Computed values

Within r2SCAN+rVV10, Nb4Ru (Fmmm) is found to have a density of states N(E) averaged over approximately EF ± 0.2 eV of 1.049 states/eV per atom.
Hf2PtSSe5 (P3m1) (at 4 GPa) was studied in rev-vdW-DF2, where its density of states N(E) averaged over approximately EF ± 0.2 eV equals 0.106 states/eV per atom.
Within SG4, Ta3Pt4Cu (Pmmm) (keeping the Ta3Ru4Cu lattice) is found to have a density of states N(E) averaged over approximately EF ± 0.2 eV of 0.687 states/eV per atom.
HfCuZn6 (P4/mmm) was studied in DFT (r2SCAN), where its density of states N(E) averaged over approximately EF ± 0.2 eV equals 0.266 states/eV per atom.
Within HSE12+SOC, LaRuRh2B (P4/mmm) is found to have a density of states N(E) averaged over approximately EF ± 0.2 eV of 0.394 states/eV per atom.
Within HSEsol, BeCu4S4Te (R3m) is found to have a density of states N(E) averaged over approximately EF ± 0.2 eV of 0.421 states/eV per atom.
Hf3NbPd2 (P4mm) was studied in DFT-LDA (remark: doubtful: the result may owe much to the strain of another method's geometry), where its density of states N(E) averaged over approximately EF ± 0.2 eV equals 0.646 states/eV per atom.
CaZrP2 (R-3m) was studied in DFT (r2SCAN), where its density of states N(E) averaged over approximately EF ± 0.2 eV equals 0.113 states/eV per atom, its Hill shear modulus equals 59.17 GPa, its E_Hill equals 144.4 GPa, its C11 equals 163.8 GPa, its C12 equals 42.00 GPa and its C13 equals 53.04 GPa.
SnPb5Si2 (I-4) was studied in r2SCAN+SOC, where its density of states N(E) averaged over approximately EF ± 0.2 eV equals 0.131 states/eV per atom.
Within hybrid DFT (HSE06), W4GaGeC2 (P-6m2) is found to have a density of states N(E) averaged over approximately EF ± 0.2 eV of 0.371 states/eV per atom.
TiRuCoGa (F-43m) (at 8 GPa) was studied in DFT-LDA, where its density of states N(E) averaged over approximately EF ± 0.2 eV equals 0.124 states/eV per atom.
Mg2Pd3Ga (P-3m1) was studied in OFR2, where its density of states N(E) averaged over approximately EF ± 0.2 eV equals 0.392 states/eV per atom.
SrAgIn (Imm2) (-1.5% equibiaxial strain in (001)) was studied in DFT (r2SCAN), where its density of states N(E) averaged over approximately EF ± 0.2 eV equals 0.564 states/eV per atom, its energy difference ΔE with respect to the unstrained lattice equals 2.850 meV/atom and its ⟨σ∥⟩ (tension positive) equals -1.033 GPa.
Within DFT (PBEsol), Ba3CoO6 (C2/m) is found to have a density of states N(E) averaged over approximately EF ± 0.2 eV of 0.614 states/eV per atom and a spin polarisation near the Fermi level of -98.13 %.
Within DFT (r2SCAN), IrRhIn2 (P4/mmm) is found to have a density of states N(E) averaged over approximately EF ± 0.2 eV of 0.408 states/eV per atom, a mean magnitude of the group velocity on the Fermi surface of 5.096 10⁵ m/s, a directionally averaged bare plasma frequency of 4.996 eV, a Drude plasma frequency for light polarized in the basal plane of 5.122 eV, a free-carrier plasma energy in the c direction of 4.734 eV and a ρ × λ (directional average) of 14.57 10⁻¹⁶ Ω m².
Within optB86b-vdW, ZrRuSn (P-62m) (keeping the ZrRuAl lattice) is found to have a density of states N(E) averaged over approximately EF ± 0.2 eV of 0.618 states/eV per atom, a spin polarisation near the Fermi level of 5.44 % and a largest local spin magnetic moment μ_spin of 0.289 μ_B.